Calculated properties

one palladium atom substituting for nickel in the uppermost plane of the nickel-terminated (100) face of delta-Ni2Si, axes b < a < c by RPBE on rescaled rev-vdW-DF2 geometries (remark: the same calculation in rev-vdW-DF2 missed its lab check on pure metals) => E_seg (vs. equivalent site 4.4 Å deep, negative when this site is preferred) -0.51 eV
Au (Fm-3m), Be on Au's site at the coherent twin boundary on (111) by PBEsol on rescaled r2SCAN geometries (VASP) (remark: not checked against measurements; a lower structure may be missing) => segregation energy at the site closest to the fault plane (negative = bound) 0.009 eV, segregation energy at the lowest-energy site near the fault (negative = bound) 0.012 eV